{"compound": "MoNi2Pd6", "space_group": "C2/m", "method": "r2SCAN", "4d-projected electron count per Mo site in the occupied bands": 5.1, "occupied Mo 4d band center relative to the Fermi level [eV]": -3.14, "3d-projected electron count per Ni site in the occupied bands": 8.8, "occupied Ni 3d band center relative to the Fermi level [eV]": -1.69, "4d-projected electron count per Pd site in the occupied bands": 9.3, "occupied Pd 4d band center relative to the Fermi level [eV]": -3.00}
{"compound": "Bi3Sn", "space_group": "R-3m", "method": "r²SCAN+rVV10", "5s-projected electron count per Sn site in the occupied bands": 1.7, "occupied Sn 5s band center relative to the Fermi level [eV]": -6.64, "5p-projected electron count per Sn site in the occupied bands": 2.4, "occupied Sn 5p band center relative to the Fermi level [eV]": -2.55, "6s-projected electron count per Bi site in the occupied bands": 1.8, "occupied Bi 6s band center relative to the Fermi level [eV]": -10.77}
{"compound": "Sn3As", "space_group": "Pmm2", "method": "r²SCAN+rVV10", "4p-projected electron count per As site in the occupied bands": 3.6, "occupied As 4p band center relative to the Fermi level [eV]": -2.74}
{"compound": "Ni3Mo4Sc2C3", "space_group": "C2/c", "method": "r2SCAN", "3d-projected electron count per Sc site in the occupied bands": 1.8, "occupied Sc 3d band center relative to the Fermi level [eV]": -2.56, "4d-projected electron count per Mo site in the occupied bands": 5.2, "occupied Mo 4d band center relative to the Fermi level [eV]": -3.51, "3d-projected electron count per Ni site in the occupied bands": 8.7, "occupied Ni 3d band center relative to the Fermi level [eV]": -2.09}